Computed values

With transition-state theory on PBE0-D3(BJ), we obtain for the gas-phase reaction Ti(C5Me5)(OMe)3 + H2 → TiH(OMe)3 + C5Me5H (remark: not checked against measurements) a log10 of the rate per molecule in s⁻¹ under 100 Pa of the co-reactant (200 °C) of -20.4, a log10 of the rate per molecule in s⁻¹ under 100 Pa of the co-reactant (300 °C) of -16.3 and a log10 of the rate per molecule in s⁻¹ under 100 Pa of the co-reactant (400 °C) of -13.4. With transition-state theory on r²SCAN-D4//PBE0-D3(BJ), we obtain for the gas-phase reaction PF3 + NH3 → PF2(NH2) + HF (remark: not checked against measurements; the barrier from the reactants' complex may be much higher) a log10 of the rate per molecule in s⁻¹ under 100 Pa of the co-reactant (200 °C) of -8.2, a log10 of the rate per molecule in s⁻¹ under 100 Pa of the co-reactant (300 °C) of -6.2 and a log10 of the rate per molecule in s⁻¹ under 100 Pa of the co-reactant (400 °C) of -4.9. Calculations on the gas-phase reaction ZnBr2 + H2S → ZnBr(SH) + HBr with transition-state theory on PBE0-D3(BJ) (remark: not checked against measurements; the saddle lies below the separated products; the barrier from the reactants' complex may be much higher) yield a log10 of the rate per molecule in s⁻¹ under 100 Pa of the co-reactant (200 °C) of 0.5, a log10 of the rate per molecule in s⁻¹ under 100 Pa of the co-reactant (300 °C) of 1.1 and a log10 of the rate per molecule in s⁻¹ under 100 Pa of the co-reactant (400 °C) of 1.5. With transition-state theory on r²SCAN-D4//PBE0-D3(BJ), we obtain for the gas-phase reaction IrI3 + NH3 → IrI2(NH2) + HI (remark: not checked against measurements; the saddle lies below the separated products; a ground state's spin is unsure; the products need a change of spin; the barrier from the reactants' complex may be much higher) a log10 of the rate per molecule in s⁻¹ under 100 Pa of the co-reactant (200 °C) of -3.3, a log10 of the rate per molecule in s⁻¹ under 100 Pa of the co-reactant (300 °C) of -2.3 and a log10 of the rate per molecule in s⁻¹ under 100 Pa of the co-reactant (400 °C) of -1.5.